Relaxed structures from a DFT study of Tc on In's site in InP (F-43m)

They can include metastable forms and reference structures, such as a clean host or a free molecule. Learned potentials proposed many of the starting structures, and made any amorphous part.

A periodic cell (In107P108Tc, charge +2, net moment 2 μB), relaxed in HSE06:
216
Lattice="0 0 17.7201 0 17.7203 0 -17.7203 0 0" pbc="T T T"
In -11.79 -0.001 0.001
In -5.932 0 0
In -2.948 2.948 0.047
In -8.861 2.956 0
In -5.894 5.894 0.003
In 0 5.932 0
In -14.764 8.861 0
In -8.86 8.86 0
In -2.956 8.861 0
In -11.826 11.826 0.003
In 0.001 11.79 0.001
In -14.773 14.773 0.043
In -8.861 14.764 0
Tc -17.715 17.715 0.005
P -16.386 1.339 1.334
P -1.339 16.386 1.334
P -10.333 1.478 1.478
P -4.442 1.471 1.472
P -13.32 4.401 1.476
P -7.383 4.429 1.474
P -1.471 4.442 1.472
P -16.242 7.388 1.478
P -10.346 7.375 1.473
P -4.429 7.382 1.474
P -13.292 10.338 1.475
P -7.375 10.346 1.473
P -1.478 10.332 1.478
P -16.249 13.28 1.472
P -10.338 13.292 1.475
P -4.401 13.32 1.476
P -13.28 16.249 1.472
P -7.388 16.242 1.478
In -2.95 0.045 2.949
In -11.813 2.949 2.949
In -0.045 2.95 2.949
In -14.771 5.908 2.949
In -2.949 11.813 2.949
In -17.677 14.773 2.947
In -5.908 14.771 2.95
In -14.773 17.677 2.947
In -8.861 0 2.956
In -5.917 2.964 2.963
In -8.862 5.908 2.953
In -2.964 5.917 2.963
In -11.813 8.859 2.953
In -5.908 8.862 2.953
In 0 8.861 2.956
In -14.757 11.804 2.963
In -8.859 11.813 2.953
In -11.804 14.757 2.963
P -13.32 1.476 4.4
P -7.382 1.474 4.429
P -1.471 1.471 4.441
P -16.244 4.401 4.4
P -10.342 4.426 4.426
P -4.431 4.431 4.431
P -13.294 7.379 4.426
P -7.384 7.384 4.428
P -1.474 7.382 4.429
P -16.246 10.338 4.429
P -10.336 10.336 4.428
P -4.426 10.342 4.426
P -13.289 13.289 4.431
P -7.379 13.294 4.426
P -1.476 13.32 4.4
P -16.249 16.249 4.441
P -10.338 16.246 4.429
P -4.401 16.244 4.401
In -5.895 0.003 5.894
In 0.001 -0.001 5.93
In -14.771 2.949 5.908
In -8.862 2.953 5.908
In -2.964 2.964 5.916
In -11.814 5.907 5.906
In -5.911 5.911 5.911
In -0.003 5.894 5.894
In -14.767 8.859 5.907
In -8.86 8.86 5.908
In -2.953 8.862 5.908
In -17.717 11.826 5.894
In -11.809 11.809 5.911
In -5.907 11.814 5.906
In -14.757 14.757 5.916
In -8.859 14.767 5.907
In -2.949 14.771 5.908
In -11.826 17.717 5.894
P -16.242 1.478 7.388
P -10.345 1.472 7.375
P -4.429 1.474 7.382
P -13.294 4.426 7.379
P -7.384 4.428 7.384
P -1.474 4.429 7.382
P -16.247 7.375 7.375
P -10.338 7.382 7.382
P -4.428 7.384 7.384
P -13.292 10.336 7.384
P -7.382 10.338 7.382
P -1.472 10.345 7.375
P -16.246 13.292 7.382
P -10.336 13.292 7.384
P -4.426 13.294 7.379
P -13.292 16.246 7.382
P -7.375 16.247 7.375
P -1.478 16.242 7.388
In -14.764 0 8.86
In -8.86 0 8.86
In -2.956 0 8.86
In -11.813 2.953 8.858
In -5.908 2.953 8.862
In 0 2.956 8.86
In -14.767 5.908 8.858
In -8.86 5.908 8.86
In -2.953 5.908 8.862
In -11.813 8.86 8.86
In -5.908 8.86 8.86
In 0 8.86 8.86
In -14.767 11.813 8.861
In -8.86 11.813 8.86
In -2.953 11.812 8.858
In -11.813 14.767 8.861
In -5.908 14.767 8.858
In 0 14.764 8.86
P -13.292 1.474 10.338
P -7.375 1.472 10.346
P -1.478 1.478 10.332
P -16.246 4.429 10.338
P -10.336 4.428 10.336
P -4.426 4.426 10.342
P -13.293 7.384 10.336
P -7.382 7.382 10.338
P -1.472 7.375 10.346
P -16.247 10.346 10.345
P -10.338 10.338 10.338
P -4.428 10.336 10.336
P -13.294 13.294 10.341
P -7.384 13.292 10.336
P -1.474 13.292 10.338
P -16.242 16.242 10.332
P -10.346 16.247 10.345
P -4.429 16.246 10.338
In -11.826 0.003 11.826
In 0 0 11.789
In -2.949 2.949 11.813
In -14.757 2.964 11.803
In -8.858 2.953 11.812
In -17.717 5.894 11.826
In -11.809 5.911 11.809
In -5.907 5.907 11.814
In -14.767 8.862 11.812
In -8.86 8.86 11.812
In -2.953 8.858 11.812
In -11.814 11.814 11.814
In -5.911 11.809 11.809
In -0.003 11.826 11.826
In -14.771 14.771 11.812
In -8.862 14.767 11.812
In -2.964 14.757 11.803
In -5.894 17.717 11.826
P -16.249 1.471 13.278
P -10.338 1.474 13.291
P -4.399 1.475 13.321
P -13.29 4.431 13.289
P -7.379 4.426 13.294
P -1.475 4.399 13.321
P -16.246 7.382 13.291
P -10.336 7.384 13.293
P -4.426 7.379 13.294
P -13.294 10.342 13.294
P -7.384 10.336 13.293
P -1.474 10.338 13.291
P -16.244 13.32 13.319
P -10.342 13.294 13.294
P -4.431 13.29 13.289
P -13.32 16.244 13.319
P -7.383 16.246 13.291
P -1.471 16.249 13.278
In -14.771 0.045 14.77
In -8.861 0 14.765
In -17.673 2.948 14.772
In -5.907 2.949 14.771
In -11.804 2.964 14.756
In -14.757 5.917 14.756
In -8.858 5.908 14.767
In -2.949 5.907 14.771
In -11.813 8.862 14.767
In -5.908 8.858 14.767
In 0 8.861 14.765
In -14.771 11.813 14.771
In -8.862 11.812 14.767
In -2.964 11.804 14.756
In -11.813 14.771 14.771
In -5.917 14.757 14.756
In -0.045 14.771 14.77
In -2.948 17.673 14.772
P -13.279 1.471 16.249
P -7.388 1.478 16.242
P -16.249 4.442 16.249
P -10.338 4.429 16.246
P -4.399 4.399 16.245
P -13.292 7.382 16.246
P -7.375 7.375 16.248
P -1.478 7.388 16.242
P -16.242 10.333 16.242
P -10.345 10.345 16.248
P -4.429 10.338 16.246
P -13.32 13.32 16.244
P -7.382 13.292 16.246
P -1.471 13.279 16.249
P -10.333 16.242 16.242
P -4.442 16.249 16.249
P -1.325 1.325 16.395
P -16.386 16.386 16.381
In -14.771 2.95 17.675
In -11.826 5.895 17.717
In -5.895 11.826 17.717
In -2.95 14.771 17.675

A periodic cell (In107P108Tc, charge +1, net moment 1 μB), relaxed in HSE06:
216
Lattice="0 0 17.7201 0 17.7203 0 -17.7203 0 0" pbc="T T T"
In -11.8 0 0
In -5.921 0 0
In -2.928 2.925 0.023
In -8.86 2.955 0
In -5.891 5.893 0.002
In 0 5.914 0
In -14.768 8.861 0
In -8.86 8.86 0
In -2.953 8.86 0
In -11.828 11.827 0.002
In 0 11.807 0
In -14.79 14.794 0.022
In -8.86 14.765 0
Tc -17.716 17.716 0.004
P -16.385 1.352 1.336
P -1.338 16.372 1.338
P -10.334 1.478 1.477
P -4.437 1.473 1.473
P -13.32 4.403 1.47
P -7.382 4.429 1.475
P -1.475 4.432 1.474
P -16.244 7.385 1.476
P -10.345 7.376 1.472
P -4.427 7.382 1.475
P -13.293 10.339 1.476
P -7.375 10.345 1.473
P -1.476 10.336 1.476
P -16.246 13.289 1.474
P -10.339 13.292 1.475
P -4.401 13.318 1.47
P -13.284 16.248 1.473
P -7.386 16.242 1.477
In -2.933 0.031 2.932
In -0.024 2.927 2.929
In -11.818 2.952 2.946
In -14.772 5.904 2.949
In -2.949 11.817 2.949
In -17.699 14.794 2.929
In -5.903 14.769 2.947
In -14.789 17.691 2.931
In -8.86 0 2.954
In -5.912 2.958 2.959
In -8.862 5.907 2.952
In -2.958 5.909 2.958
In -11.815 8.859 2.952
In -5.906 8.862 2.952
In 0 8.861 2.953
In -14.763 11.813 2.957
In -8.859 11.814 2.952
In -11.81 14.763 2.959
P -13.323 1.475 4.397
P -7.382 1.474 4.429
P -1.473 1.472 4.436
P -16.25 4.403 4.4
P -10.342 4.426 4.426
P -4.431 4.43 4.431
P -13.295 7.379 4.426
P -7.384 7.384 4.428
P -1.476 7.382 4.427
P -16.245 10.339 4.427
P -10.337 10.337 4.428
P -4.426 10.342 4.426
P -13.29 13.291 4.431
P -7.379 13.295 4.426
P -1.47 13.318 4.4
P -16.247 16.248 4.436
P -10.339 16.246 4.429
P -4.398 16.245 4.397
In -11.83 0 5.89
In -5.891 0.001 5.89
In 0 0 5.919
In -14.774 2.952 5.902
In -8.862 2.952 5.907
In -2.959 2.957 5.91
In -11.815 5.906 5.905
In -5.909 5.909 5.909
In -0.002 5.894 5.891
In -14.769 8.859 5.906
In -8.86 8.86 5.907
In -2.952 8.862 5.906
In -11.812 11.812 5.909
In -5.906 11.815 5.905
In 0.002 11.827 5.892
In -14.762 14.763 5.91
In -8.859 14.769 5.906
In -2.946 14.769 5.902
P -16.243 1.478 7.386
P -10.346 1.471 7.374
P -4.429 1.474 7.382
P -13.295 4.425 7.378
P -7.384 4.427 7.384
P -1.475 4.428 7.381
P -16.248 7.376 7.375
P -10.338 7.382 7.382
P -4.428 7.384 7.384
P -13.293 10.337 7.384
P -7.382 10.338 7.382
P -1.472 10.345 7.376
P -16.245 13.292 7.381
P -10.337 13.293 7.384
P -4.426 13.295 7.378
P -13.292 16.246 7.382
P -7.374 16.248 7.374
P -1.477 16.243 7.386
In -14.767 0 8.86
In -8.86 0 8.86
In -2.953 0 8.86
In -11.814 2.952 8.858
In -5.906 2.952 8.862
In 0 2.955 8.86
In -14.769 5.906 8.858
In -8.86 5.907 8.86
In -2.952 5.906 8.862
In -11.814 8.86 8.86
In -5.907 8.86 8.86
In 0 8.86 8.86
In -14.769 11.814 8.861
In -8.86 11.814 8.86
In -2.952 11.814 8.858
In -11.814 14.769 8.861
In -5.906 14.769 8.858
In 0 14.766 8.86
P -13.292 1.474 10.338
P -7.374 1.471 10.346
P -1.477 1.478 10.334
P -16.245 4.428 10.339
P -10.337 4.427 10.336
P -4.425 4.425 10.342
P -13.293 7.384 10.336
P -7.382 7.382 10.338
P -1.472 7.375 10.345
P -16.248 10.345 10.345
P -10.338 10.338 10.338
P -4.427 10.337 10.336
P -13.295 13.295 10.341
P -7.384 13.293 10.336
P -1.475 13.292 10.339
P -16.243 16.243 10.334
P -10.346 16.248 10.346
P -4.429 16.246 10.338
In -11.83 0.001 11.829
In -5.89 -0.001 11.83
In 0 0 11.8
In -14.762 2.958 11.809
In -8.858 2.952 11.813
In -2.946 2.952 11.819
In -11.812 5.909 11.811
In -5.905 5.905 11.815
In 0.002 5.893 11.829
In -14.769 8.862 11.814
In -8.86 8.86 11.813
In -2.952 8.858 11.814
In -11.815 11.815 11.814
In -5.909 11.812 11.811
In -0.002 11.827 11.829
In -14.774 14.769 11.818
In -8.862 14.769 11.814
In -2.959 14.763 11.809
P -16.247 1.473 13.283
P -10.339 1.474 13.291
P -4.397 1.475 13.324
P -13.29 4.43 13.289
P -7.379 4.425 13.294
P -1.47 4.401 13.322
P -16.245 7.382 13.293
P -10.337 7.384 13.292
P -4.426 7.378 13.294
P -13.295 10.342 13.294
P -7.384 10.337 13.292
P -1.476 10.338 13.293
P -16.25 13.318 13.32
P -10.342 13.295 13.294
P -4.431 13.291 13.289
P -13.323 16.245 13.322
P -7.382 16.246 13.291
P -1.474 16.248 13.283
In -14.788 0.031 14.787
In -8.86 0 14.767
In -17.697 2.924 14.792
In -11.81 2.957 14.761
In -5.902 2.952 14.774
In -14.763 5.909 14.762
In -8.858 5.907 14.768
In -2.949 5.903 14.771
In -11.814 8.862 14.768
In -5.906 8.858 14.768
In 0 8.86 14.768
In -14.772 11.817 14.771
In -8.862 11.814 14.768
In -2.958 11.812 14.762
In -11.818 14.769 14.774
In -5.911 14.763 14.761
In -0.023 14.795 14.79
In -2.931 17.69 14.79
P -13.283 1.473 16.247
P -7.386 1.478 16.243
P -16.246 4.432 16.246
P -10.339 4.429 16.245
P -13.293 7.382 16.244
P -7.375 7.375 16.248
P -1.476 7.385 16.244
P -16.244 10.336 16.244
P -10.345 10.345 16.248
P -4.427 10.338 16.244
P -13.32 13.318 16.25
P -7.381 13.292 16.245
P -1.474 13.289 16.246
P -10.334 16.242 16.243
P -4.437 16.248 16.247
P -4.399 4.401 16.25
P -1.331 1.345 16.389
P -16.383 16.372 16.382
In -14.79 2.928 17.697
In -11.828 5.894 17.718
In -5.892 11.827 17.718
In -2.93 14.794 17.697

A periodic cell (In107P108Tc), relaxed in HSE06:
216
Lattice="0 0 17.7201 0 17.7203 0 -17.7203 0 0" pbc="T T T"
In -11.815 0 0
In -5.905 0 0
In -2.911 2.911 0.004
In -8.86 2.952 0
In -11.83 5.891 0
In -5.89 5.89 0
In 0 5.905 0
In -14.769 8.86 0
In -8.86 8.86 0
In -2.952 8.86 0
In -11.83 11.83 0
In -5.891 11.83 0
In 0 11.816 0
In -14.808 14.808 0.003
In -8.86 14.769 0
Tc -17.718 17.718 0.003
P -16.378 1.343 1.343
P -1.343 16.378 1.343
P -10.338 1.476 1.476
P -4.429 1.475 1.475
P -13.319 4.402 1.469
P -7.382 4.428 1.476
P -1.475 4.429 1.475
P -16.244 7.383 1.476
P -10.345 7.376 1.472
P -4.428 7.382 1.476
P -13.293 10.339 1.476
P -7.376 10.345 1.472
P -1.476 10.338 1.476
P -16.245 13.292 1.475
P -10.339 13.293 1.476
P -4.402 13.319 1.469
P -13.292 16.245 1.475
P -7.383 16.244 1.476
In -2.913 0.005 2.912
In -11.822 2.949 2.949
In -0.005 2.913 2.912
In -14.772 5.899 2.949
In -2.949 11.822 2.949
In -17.717 14.808 2.913
In -5.899 14.772 2.949
In -14.808 17.717 2.913
In -8.86 0 2.952
In -5.904 2.953 2.952
In -8.861 5.905 2.95
In -2.953 5.904 2.952
In -11.816 8.859 2.95
In -5.905 8.861 2.95
In 0 8.86 2.952
In -14.768 11.817 2.952
In -8.859 11.816 2.95
In -11.817 14.768 2.952
P -13.318 1.469 4.402
P -7.381 1.476 4.428
P -1.475 1.475 4.429
P -16.252 4.402 4.401
P -10.341 4.426 4.426
P -4.43 4.43 4.43
P -13.295 7.379 4.426
P -7.384 7.384 4.428
P -1.476 7.382 4.428
P -16.245 10.339 4.427
P -10.337 10.337 4.428
P -4.426 10.342 4.426
P -13.291 13.291 4.43
P -7.379 13.295 4.426
P -1.469 13.319 4.402
P -16.245 16.245 4.428
P -10.339 16.245 4.427
P -4.402 16.252 4.401
In -11.83 0 5.891
In -5.891 0 5.89
In 0 0 5.905
In -14.772 2.949 5.899
In -8.862 2.951 5.905
In -2.952 2.953 5.903
In -11.816 5.905 5.905
In -5.907 5.907 5.907
In 0 5.891 5.89
In -14.77 8.859 5.905
In -8.86 8.86 5.906
In -2.95 8.862 5.905
In -11.814 11.814 5.906
In -5.905 11.816 5.905
In 0 11.83 5.891
In -14.768 14.768 5.903
In -8.859 14.77 5.905
In -2.949 14.772 5.899
P -16.244 1.476 7.383
P -10.344 1.472 7.376
P -4.428 1.476 7.381
P -13.295 4.426 7.379
P -7.384 4.428 7.384
P -1.476 4.428 7.381
P -16.248 7.376 7.376
P -10.338 7.383 7.382
P -4.428 7.384 7.384
P -13.293 10.337 7.383
P -7.382 10.338 7.382
P -1.472 10.344 7.376
P -16.245 13.293 7.381
P -10.337 13.293 7.383
P -4.426 13.295 7.379
P -13.293 16.245 7.381
P -7.376 16.248 7.376
P -1.476 16.244 7.383
In -14.769 0 8.86
In -8.86 0 8.86
In -2.952 0 8.86
In -11.815 2.951 8.859
In -5.905 2.951 8.862
In 0 2.952 8.86
In -14.77 5.905 8.859
In -8.86 5.906 8.86
In -2.95 5.905 8.862
In -11.815 8.86 8.86
In -5.906 8.86 8.86
In 0 8.86 8.86
In -14.77 11.816 8.861
In -8.86 11.815 8.86
In -2.95 11.815 8.859
In -11.816 14.77 8.861
In -5.905 14.77 8.859
In 0 14.769 8.86
P -13.293 1.476 10.339
P -7.376 1.472 10.344
P -1.476 1.476 10.337
P -16.245 4.428 10.339
P -10.337 4.428 10.337
P -4.426 4.426 10.341
P -13.293 7.384 10.337
P -7.382 7.382 10.338
P -1.472 7.376 10.345
P -16.248 10.345 10.344
P -10.338 10.338 10.338
P -4.428 10.337 10.337
P -13.295 13.295 10.341
P -7.384 13.293 10.337
P -1.476 13.293 10.339
P -16.244 16.244 10.337
P -10.345 16.248 10.344
P -4.428 16.245 10.339
In -11.83 0 11.83
In -5.89 0 11.83
In 0 0 11.815
In -2.949 2.949 11.822
In -14.768 2.953 11.817
In -8.859 2.951 11.815
In -11.814 5.907 11.813
In -5.905 5.905 11.816
In 0 5.89 11.83
In -14.77 8.861 11.815
In -8.86 8.86 11.814
In -2.95 8.859 11.815
In -11.816 11.816 11.815
In -5.907 11.814 11.813
In 0 11.83 11.83
In -14.772 14.772 11.821
In -8.861 14.77 11.815
In -2.953 14.768 11.817
P -16.245 1.475 13.291
P -10.339 1.476 13.292
P -4.401 1.469 13.319
P -13.291 4.43 13.29
P -7.379 4.426 13.295
P -1.469 4.401 13.319
P -16.245 7.382 13.293
P -10.337 7.384 13.293
P -4.426 7.379 13.295
P -13.295 10.341 13.294
P -7.384 10.337 13.293
P -1.476 10.339 13.292
P -16.252 13.319 13.318
P -10.341 13.295 13.294
P -4.43 13.291 13.29
P -7.382 16.245 13.292
P -1.475 16.245 13.291
P -13.319 16.252 13.318
In -14.808 0.005 14.808
In -8.86 0 14.769
In -17.716 2.911 14.809
In -5.898 2.949 14.771
In -11.817 2.953 14.768
In -14.768 5.904 14.768
In -8.859 5.905 14.77
In -2.949 5.898 14.771
In -11.815 8.862 14.77
In -5.905 8.859 14.77
In 0 8.86 14.769
In -14.772 11.822 14.771
In -8.862 11.815 14.77
In -2.953 11.817 14.768
In -11.822 14.772 14.771
In -5.904 14.768 14.768
In -0.005 14.808 14.808
In -2.912 17.716 14.809
P -13.292 1.475 16.245
P -7.383 1.476 16.244
P -16.245 4.429 16.245
P -10.339 4.428 16.244
P -13.293 7.382 16.244
P -7.376 7.376 16.248
P -1.476 7.383 16.244
P -16.244 10.338 16.244
P -10.344 10.344 16.248
P -4.428 10.339 16.244
P -7.382 13.293 16.244
P -1.475 13.292 16.245
P -10.338 16.244 16.244
P -4.429 16.245 16.245
P -4.401 4.401 16.252
P -13.318 13.318 16.251
P -1.341 1.341 16.379
P -16.378 16.378 16.377
In -14.808 2.913 17.715
In -2.913 14.808 17.715
